Computed values

When silicon(IV) oxide (C2/c, monoclinic) (uniaxial strain ∥ [010]: -4.5%, transverse dimensions constant) is calculated with DFT (PBEsol) (remark: doubtful), the directionally averaged hole effective mass (harmonic mean) is 3.665 m_e.
We ran MACE-MPA-0+D3(BJ) (machine-learned potential) on InGa5PAs5 (Cm, monoclinic) (biaxially strained by +3% in the (010) plane) and found that its total energy per atom referenced to zero strain is 17.00 meV/atom and its average in-plane stress (tensile positive) is 3.769 GPa.
When BaCaTi2O6 (Fm-3m) (+1.5% biaxial strain in the (111) plane, other dimensions held) is calculated with vdW-DF-cx (remark: doubtful: the result may have an error that comes from the set-up or the analysis), the directionally averaged hole effective mass (harmonic mean) is 1.278 m_e.
When SiGe7 (P-43m) is calculated with DFT-LDA, the atomic volume is 22.2 Å³/atom.
We ran SevenNet-l3i5 (machine-learned potential) on a sheet of NbSnSe2Te2 (+1.2% biaxial strain in its plane) and found that its total energy per atom referenced to zero strain is 1.721 meV/atom and its mean in-plane stress (σxx + σyy)/2 (negative in compression) is 0.509 N/m.
We ran PET-OMat-S (machine-learned potential) on stannite copper iron tin sulphide (+1.5% uniaxial strain parallel to [110]) and found that its total energy per atom referenced to zero strain is 1.119 meV/atom and its uniaxial stress (+ tensile, − compressive) is 1.158 GPa.
We ran PET-OMAD-S (machine-learned potential) on Y2FeCo3B4 (C222, orthorhombic) (+2.4% uniaxial strain parallel to [001]) and found that its total energy per atom referenced to zero strain is 5.984 meV/atom and its uniaxial stress (+ tensile, − compressive) is 6.847 GPa.
We ran vdW-DF2 on PdNi (P-3m1, trigonal) and found that its electronic DOS in a window of about ±0.2 eV centered on the Fermi energy is 1.928 states/eV per atom, its avg. Fermi velocity vF is 1.946 10⁵ m/s, its spin polarization around the Fermi energy is -76.42 % and its maximum spin magnetic moment on a single atom is 0.782 μB.
When HfPtPd2Ge2 (P2/m, monoclinic) ([100]–[010] shear strain: +3.6%) is calculated with PET-OMAD-S (machine-learned potential), the total energy per atom referenced to zero strain is 2.880 meV/atom and the shearing stress is 1.605 GPa.
We ran DFT (PBEsol) on Ta2O5 (Cmmm) (+1% biaxial strain in the (100) plane) and found that its longest Ta bond length in the first coordination shell is 2.212 Å and its strain perpendicular to the (100) plane is -0.690 %.
When an atomically thin sheet of tin(II) oxide (εxx = +1%, other strain components zero, x ∥ shortest lattice vector) is calculated with DFT (PBEsol), the electron affinity is 2.50 eV.
We ran hybrid DFT (HSE06) on Au2GeS3 (Cc, monoclinic) and found that its theoretical lowest direct bandgap is 0.848 eV.